Calculated properties

Within r²SCAN+rVV10, GaSiSb in I41md is found to have a net spin moment of 0.00 Bohr magnetons per atom. YAl3Se6 in P1 was studied in r²SCAN+rVV10, where its net spin moment equals 0.00 Bohr magnetons per atom. Within r2SCAN, CaB2H8 in Pmna is found to have a V/N of 8.0 Å^3/atom. Mn3RuGaSb5 in R3m was studied in r²SCAN+rVV10, where its volumetric mass density equals 6.95 g/cc, its energy relative to competing phases equals 121 meV atom⁻¹, its E_coh equals 3.55 eV atom⁻¹ and its density of states at the Fermi level equals 0.40 per eV per atom. GeSi2P4 in I-42m was studied in r²SCAN+rVV10, where its enthalpy of formation equals -0.09 eV atom⁻¹. Cu3AlP2 in Pmm2 was studied in r²SCAN+rVV10, where its enthalpy of formation equals -0.28 eV atom⁻¹. GaAl2BN4 in Pc was studied in r2SCAN, where its enthalpy of formation equals -1.25 eV atom⁻¹. CaNF in C2/m was studied in r2SCAN, where its calculated band-gap energy equals 0.00 eV. Cu2ZrO3 in P-1 was studied in r2SCAN, where its volumetric mass density equals 6.56 g/cc, its energy relative to competing phases equals 68 meV atom⁻¹, its E_coh equals 5.73 eV atom⁻¹ and its density of states at the Fermi level equals 0.09 per eV per atom. Within r2SCAN, YFe2RuB2 in R-3m is found to have a V/N of 12.1 Å^3/atom. ZrTaCo2 in P21/m was studied in PBEsol, where its V/N equals 14.8 Å^3/atom. Zn3AlCrN4 in R3m was studied in r2SCAN (remark: the magnetic order is undecided), where its net spin moment equals 0.33 Bohr magnetons per atom.